According to r2SCAN ΔSCF, an O atom (neighbours In at 2.09 Å (which has 4 O), In at 2.12 Å (5 O), In at 2.20 Å (7 O), In at 2.54 Å (5 O); 2.68 Å from the defect) at interstitial H (charge -1; as H on metal; nearest metals In at 1.9 Å, In at 1.9 Å, In at 2.7 Å, In at 2.7 Å and In at 3.4 Å) in amorphous In₂O₃ (remark: not checked against measurements; a learned potential made the glass; usually not the lowest form at this charge; includes a lasting rearrangement of the glass; without the cell's charged background, about 0.2 eV higher per unit of positive charge) has an O 1s core-level shift (CLS) from the mean O binding energy in the pristine film of -0.03 eV.
According to r2SCAN ΔSCF, an O atom (neighbours Ga at 1.89 Å (which has 4 O), Zn at 2.00 Å (4 O), Zn at 2.12 Å (4 O), Zn at 2.13 Å (4 O); 2.41 Å from the defect) at an O vacancy (charge 0; the missing O was bonded to 1 In and 3 Zn; nearest metals In at 1.5 Å, Zn at 2.0 Å, Zn at 2.1 Å, Zn at 2.2 Å and Ga at 3.9 Å) in amorphous InGaZnO4 (remark: not checked against measurements; a learned potential made the glass) has an O 1s core-level shift (CLS) from the mean O binding energy in the pristine film of 0.61 eV.
At the PBEsol ΔSCF on HSE06 geometries level, an O atom (bonded to 1 Ga at 1.91 Å, 1 In at 2.16 Å and 1 Hf at 2.27 Å; 2.9 Å from the defect's centre; 2.1 Å into the amorphous In3GaZn2O8 from the interface) at N on O's site with added H (charge 0; 2.4 Å into the amorphous In3GaZn2O8 from the interface) in a stack of bilayer of a-HfO₂ on top of a-In₃GaZn₂O₈ (remark: atoms' shifts narrowly missed their lab check; one small model of the interface; a lower structure may be missing) shows a change in the same atom's O 1s binding energy on introducing the defect of 0.04 eV, a contribution of initial-state effects to the oxygen 1s XPS shift compared with the same atom without the defect of 0.08 eV and a final-state relaxation contribution to the O 1s BE shift vs. the same atom with no defect of -0.04 eV.
According to r2SCAN ΔSCF, an O atom (neighbours In at 2.08 Å (which has 5 O), In at 2.12 Å (5 O), In at 2.24 Å (6 O), In at 2.27 Å (6 O); 3.43 Å from the defect) at an O vacancy (charge +2; the missing O was bonded to 4 In; nearest metals In at 2.3 Å, In at 2.5 Å, In at 2.6 Å, In at 2.7 Å and Zn at 3.2 Å) in amorphous indium zinc oxide with an atomic In:Zn ratio of 5:1 (remark: not checked against measurements; a learned potential made the glass; without the cell's charged background, about 0.2 eV higher per unit of positive charge) has an O 1s core-level shift (CLS) from the mean O binding energy in the pristine film of 0.14 eV.